Simulation summary

- SSe3Sn2 (space group Pm), neutral selenium self-interstitial (Se(i)), supercell size: 24 atoms, reference: pure elements: PET-OMat-S+D3(BJ) (machine-learned potential) formation energy 1.24 eV
- Cu3Ni(111) (space group Pm-3m), d_slab = 4.1 Å: GGA-PBEsol work function 5.01 eV
- Ti2CN (space group P4/mmm), (110) surface, 6.4 Å film: LDA density of states within about 0.2 eV of the Fermi level 0.312 states/eV per atom
- C14 Laves phase Re2Zr: LDA (remark: doubtful: the average over energy may be far from the value at the Fermi level itself, and can even change the other way) density of states within about 0.4 eV of the Fermi level 0.945 states/eV per atom